Simulation summary

DFT (LDA) predicts that a (110) slab of Nb-Ni-Al compound NbNi2Al (P4/mmm, #123) (17.6 Å film) has a DOS near EF (about ±0.2 eV) of 0.676 states/eV per atom.
v2-sregTM gives a (001) slab of Ir-Rh compound Ir2Rh (Immm, #71) (8.1 Å film) a DOS near EF (about ±0.2 eV) of 1.343 states/eV per atom.
PBEsol+SOC predicts that BaCaFeN2 (C2/m) (remark: not the ground state) has a DOS near EF (about ±0.2 eV) of 0.320 states/eV per atom, a max. atomic spin moment ms of 1.607 μB and a largest single-atom μ_orb (magnitude) of 0.044 μB.
optB88-vdW gives a (100) slab of Zr-Ru compound Zr4Ru (I4/m, #87) (11.7 Å film) a DOS near EF (about ±0.2 eV) of 1.221 states/eV per atom.
DFT-PBEsol gives a (010) slab of Ca-Au-Ga compound Ca2AuGa (Amm2, #38) (4.1 Å film) (remark: doubtful) a DOS near EF (about ±0.2 eV) of 0.676 states/eV per atom.
rev-vdW-DF2 gives a (0001) slab of La2Pd6P (lanthanum palladium phosphide) (R-3m, #166) (11.3 Å film) a DOS near EF (about ±0.2 eV) of 0.395 states/eV per atom.
BLYP predicts that a (110) slab of Mg-Mn-Au compound MgMnAu2 (P4/mmm, #123) (4.5 Å film) (remark: doubtful) has a DOS near EF (about ±0.2 eV) of 0.520 states/eV per atom and a spin polarisation in the vicinity of the Fermi level of -31.33 %.
MS-B86bl gives a (100)-oriented film of La-Au-In-Ga compound LaAuInGa2 (about 9 Å thick ({100} on the underlying tetragonal axes), with Sn for the outermost Ga) a DOS near EF (about ±0.2 eV) of 0.390 states/eV per atom.
DFT-r2SCAN gives a (001) slab of Sc-Ni-Cu compound Sc2NiCu6 (C2/m, #12) (11.2 Å film) a DOS near EF (about ±0.2 eV) of 0.548 states/eV per atom.
DFT (LDA) gives a (010)-oriented film of MoPt2Si2Ge (about 9 Å thick (on the ordered crystal's own axes), with Sn for the outermost Si) a DOS near EF (about ±0.2 eV) of 0.873 states/eV per atom.
HISS predicts that a (11-20)-oriented film of Ca-La-Ir compound CaLa2Ir (about 8 Å thick (on the ordered crystal's own axes), with Y for the outermost Ca) has a DOS near EF (about ±0.2 eV) of 0.769 states/eV per atom, a spin polarisation in the vicinity of the Fermi level of 14.62 % and a max. atomic spin moment ms of 0.732 μB.
DFT-HSE06 predicts that a (11-20) slab of Nb-Pt-Cu compound NbPtCu (P-6m2, #187) (8.6 Å film) has a DOS near EF (about ±0.2 eV) of 0.683 states/eV per atom.
DFT-r2SCAN gives a (100) slab of Ru-Rh compound RuRh3 (I4/mmm, #139) (9.4 Å film) (remark: doubtful) a DOS near EF (about ±0.2 eV) of 1.255 states/eV per atom.
DFT-HSE06 gives the Ti-Nb compound Ti2Nb (I4/mmm, #139) a DOS near EF (about ±0.2 eV) of 1.312 states/eV per atom and an average Fermi velocity of 3.458 10⁵ m/s.
DFT-PBEsol gives a (110) slab of Co-Cu-Al compound CoCuAl2 (Fm-3m, #225) (8.2 Å film) a DOS near EF (about ±0.2 eV) of 0.557 states/eV per atom.
DFT-r2SCAN gives a (10-10) slab of Zr-V-Pt compound Zr2V3Pt (P63/mmc, #194) (4.4 Å film) a DOS near EF (about ±0.2 eV) of 1.461 states/eV per atom.
DFT-PBEsol gives YCo2BGe(100) (I4mm, #107) (3.7 Å film) (remark: doubtful) a DOS near EF (about ±0.2 eV) of 0.862 states/eV per atom.
DFT-PBEsol predicts that a (100) slab of Co-Pt-Pd compound Co2PtPd (P4/nmm, #129) (5.3 Å film) has a DOS near EF (about ±0.2 eV) of 1.094 states/eV per atom, a spin polarisation in the vicinity of the Fermi level of -60.00 % and a max. atomic spin moment ms of 2.036 μB.
r2SCAN+SOC predicts that a (101) slab of Ba-Ca-Zn compound BaCaZn (P4/nmm, #129) (11.1 Å film) (remark: doubtful) has a DOS near EF (about ±0.2 eV) of 1.116 states/eV per atom.
TM predicts that a (100)-oriented film of Ba-Au-Ga compound Ba2Au5Ga (about 10 Å thick (on the ordered crystal's own axes)) has a DOS near EF (about ±0.2 eV) of 0.438 states/eV per atom.
MGGAC predicts that a (010)-oriented film of La2SnSe (lanthanum tin selenide) (about 12 Å thick (on the ordered crystal's own axes), with Y for the outermost La) has a DOS near EF (about ±0.2 eV) of 0.445 states/eV per atom.
DFT-HSE06 gives a (10-10) slab of Co-Pt compound CoPt2 (P-62m, #189) (18.9 Å film) a DOS near EF (about ±0.2 eV) of 0.314 states/eV per atom, a spin polarisation in the vicinity of the Fermi level of -29.23 % and a max. atomic spin moment ms of 2.506 μB.
HSEsol gives a (110) slab of Cr-Pd-Au compound CrPd3Au (C2/c, #15) (8.6 Å film) (remark: not the ground state) a DOS near EF (about ±0.2 eV) of 0.234 states/eV per atom, a spin polarisation in the vicinity of the Fermi level of -0.52 % and a max. atomic spin moment ms of 3.779 μB.
DFT (LDA) gives a (100) slab of La4Sn2O (lanthanum tin oxide) (I4/mmm, #139) (9.6 Å film) a DOS near EF (about ±0.2 eV) of 1.115 states/eV per atom.
OFR2 predicts that Ga4AlPSb4 (R3m, #160) has a DOS near EF (about ±0.2 eV) of 0.035 states/eV per atom.
vdW-DF-cx gives a (0001)-oriented film of Au-Cu compound Au3Cu (about 12 Å thick ({0001} on the underlying hexagonal axes), with Zn for the outermost Au) (remark: doubtful) a DOS near EF (about ±0.2 eV) of 0.357 states/eV per atom.
DFT-r2SCAN predicts that a (001)-oriented film of Ta-Pt compound TaPt2 (about 8 Å thick ({11-20} on the underlying hexagonal axes), with V for the outermost Ta) has a DOS near EF (about ±0.2 eV) of 0.596 states/eV per atom.
DFT-HSE06 gives a (010)-oriented film of Au-Ag-Sn compound Au6Ag5Sn (about 9 Å thick ({11-20} on the underlying hexagonal axes)) a DOS near EF (about ±0.2 eV) of 0.258 states/eV per atom.
DFT-HSE06 gives the (110) surface of SrY4Rh5 (P4/mmm) (4.8 Å film) (remark: doubtful) a DOS near EF (about ±0.2 eV) of 0.369 states/eV per atom.
r2SCAN+SOC gives the Ca-Y compound Ca8Y (I4/mmm, #139) a DOS near EF (about ±0.2 eV) of 1.198 states/eV per atom.
DFT-r2SCAN gives a (001) film of ScZrBi (about 8 Å thick (on the ordered crystal's own axes), with Hf for the outermost Sc) a DOS near EF (about ±0.2 eV) of 1.011 states/eV per atom.
vdW-DF-cx predicts that CaNiSiGe2(100) (I4mm, #107) (8.4 Å film) has a DOS near EF (about ±0.2 eV) of 0.449 states/eV per atom.